First-principles data

Task: estimate the r2SCAN + Landauer transport result for H solute at the (11-23)[1-100] STGB in hcp Ru (interstitial, 3.63 solute atoms/nm²) (remark: this method missed its lab check on pure metals' clean boundaries; the solute changed the boundary's structure; may not be converged).
Answer: specific resistance added to the clean boundary's -0.051 fΩ m², specific resistance 0.598 fΩ m², mean electron reflection probability 51.0 % and Landauer conductance per area 0.8530 ×10¹⁵ S/m²

Q: What does r2SCAN + Landauer transport give for nickel on the Al sublattice at the Σ3 (112)[1-10] symmetric tilt grain boundary in NiAl with the CsCl structure (number of solute atoms per unit GB area = 4.98 nm⁻²) (remark: this method missed its lab check on pure metals' clean boundaries; the solute changed the boundary's structure; may not be converged)?
A: The specific resistance added to the clean boundary's is 0.203 fΩ m², the specific resistance is 0.494 fΩ m², the mean electron reflection probability is 34.1 % and the Landauer conductance per area is 0.6896 ×10¹⁵ S/m².

Task: estimate the PBEsol + Landauer transport result for Cl at the [1-10]-tilt Σ11 (113) symmetric grain boundary in fcc Rh (replacing Rh, 1.19 solute atoms per nm²) (remark: the same calculation in r2SCAN missed its lab check on pure metals' clean boundaries).
Answer: specific resistance added to the clean boundary's 0.046 fΩ m², specific resistance 0.248 fΩ m², mean electron reflection probability 36.8 % and Landauer conductance per area 1.484 ×10¹⁵ S/m²

Q: What does LAK + Landauer transport give for W replacing Ti at the (011) twin boundary of C54-type TiSi2 (3.53 nm⁻² solute, setting a < b < c) (remark: the same calculation in r2SCAN missed its lab check on pure metals' clean boundaries; the solute hardly binds there; the solute's site lies off the boundary plane; may not be converged)?
A: The specific resistance added to the clean boundary's is 0.579 fΩ m², the specific resistance is 1.39 fΩ m², the mean electron reflection probability is 46.1 % and the Landauer conductance per area is 0.3313 ×10¹⁵ S/m².

Task: estimate the LAK + Landauer transport result for Cl segregated at the fcc Ir Σ5 (210)[001] symmetric tilt GB (replacing Ir, 1.21 solute atoms per nm²) (remark: the same calculation in r2SCAN missed its lab check on pure metals' clean boundaries; may not be converged).
Answer: specific resistance added to the clean boundary's 0.048 fΩ m², specific resistance 0.535 fΩ m², mean electron reflection probability 51.9 % and Landauer conductance per area 0.9700 ×10¹⁵ S/m²

Q: What does PBEsol + Landauer transport give for interstitial C at the asymmetric 48.9° Σ51 (1 -4 0)/(-10 -2 7) grain boundary in bcc Mo (123 sites prescreened with a machine-learned potential, this one at rank 1 from the most stable, 0.81 solute atoms per square nanometre) (remark: the same calculation in r2SCAN missed its lab check on pure metals' clean boundaries)?
A: The specific resistance added to the clean boundary's is -0.027 fΩ m², the specific resistance is 0.955 fΩ m², the mean electron reflection probability (incident from the (1 -4 0) grain) is 55.6 %, the mean electron reflection probability (incident from the (-10 -2 7) grain) is 53.3 % and the Landauer conductance per area is 0.5705 ×10¹⁵ S/m².

Task: estimate the r2SCAN + Landauer transport result for substitutional Co on Al sites at the θ-CuAl2 (101)[010] symmetric tilt boundary (number of solute atoms per unit GB area = 1.08 nm⁻²) (remark: this method missed its lab check on pure metals' clean boundaries; a lower structure of the clean boundary exists; what a magnetic solute adds depends strongly on the functional; the functionals differ on the solute's moment; may not be converged).
Answer: specific resistance added to the clean boundary's 0.064 fΩ m², specific resistance 0.732 fΩ m², mean electron reflection probability 41.7 % and Landauer conductance per area 0.5695 ×10¹⁵ S/m²

Q: What does PBEsol + Landauer transport give for C (interstitial) at a grain boundary in RuAl (CsCl prototype, asymmetric Σ75, (3 -4 0)/(2 -11 10), 52.2°) (125 sites prescreened with a machine-learned potential, this one at rank 16 from the most stable, 0.75 solute atoms per square nanometre) (remark: the same calculation in r2SCAN missed its lab check on pure metals' clean boundaries; may not be converged)?
A: The specific resistance added to the clean boundary's is 0.158 fΩ m², the specific resistance is 1.44 fΩ m², the mean electron reflection probability (incident from the (3 -4 0) grain) is 66.2 %, the mean electron reflection probability (incident from the (2 -11 10) grain) is 66.3 % and the Landauer conductance per area is 0.4607 ×10¹⁵ S/m².

Q: What does PBEsol + Landauer transport give for Cu replacing Ni at a (110) twin boundary in NiSi (MnP-type) (number of solute atoms per unit GB area = 1.47 nm⁻²) (remark: the same calculation in r2SCAN missed its lab check on pure metals' clean boundaries; may not be converged)?
A: The specific resistance added to the clean boundary's is -0.040 fΩ m², the specific resistance is 1.11 fΩ m², the mean electron reflection probability is 40.6 % and the Landauer conductance per area is 0.3667 ×10¹⁵ S/m².

Q: What does PBEsol + Landauer transport give for P_Mo at the (112)[1-10] STGB in C11b MoSi2 (number of solute atoms per unit GB area = 4.89 nm⁻²) (remark: the same calculation in r2SCAN missed its lab check on pure metals' clean boundaries; may not be converged; sensitive to the cell, as the crystal has few channels)?
A: The specific resistance added to the clean boundary's is 7.6 fΩ m², the specific resistance is 21.3 fΩ m², the mean electron reflection probability is 75.5 % and the Landauer conductance per area is 0.03538 ×10¹⁵ S/m².

Task: estimate the LDA + Landauer transport result for Mn in the core of the Σ13 (320)[001] STGB in FCC Cu (replacing Cu, 1.45 solute atoms per nm²) (remark: the same calculation in r2SCAN missed its lab check on pure metals' clean boundaries; what a magnetic solute adds depends strongly on the functional; may not be converged).
Answer: specific resistance added to the clean boundary's 0.068 fΩ m², specific resistance 0.182 fΩ m², mean electron reflection probability 17.5 % and Landauer conductance per area 0.9628 ×10¹⁵ S/m²

Task: estimate the r2SCAN + Landauer transport result for Al substituting for Sc at the asymmetric 35.4° grain boundary (1 -4 1)/(-11 -4 5) (Σ27) in L12 Al3Sc (lowest-energy of the configurations sampled, 1.88 antisite atoms nm⁻²) (remark: this method missed its lab check on pure metals' clean boundaries; includes any change in the boundary's own structure).
Answer: specific resistance added to the clean boundary's -0.063 fΩ m²